Simulation summary

Compound, Symmetry, Method, CaTiO3–CaSnO3 mixing energy (R-3 endmembers as reference) [meV per atom]
Ca2TiSnO6, R3, r²SCAN+rVV10, 25.23